DFT results

crystal  symmetry  system  functional  remark  result
Pb6Se5Te  Pmmm  Br substituting for Se (site 2 of 3), 1 in 20  LDA  doubtful: it includes the strain energy of another functional's geometry  energy of substitution -0.75 eV
K3ReH6  Fm-3m  -  LDA  -  calculated bandgap energy 0.00 eV
ZrIr2Si  Cmcm  -  PBEsol  without LO-TO splitting  maximum zone-center phonon frequency (no LO-TO splitting) 409 cm-1
BaSr2Si3O9  R3m  -  PBEsol+D3  -  hole effective mass mh* harmonically averaged over directions 1.524 mₑ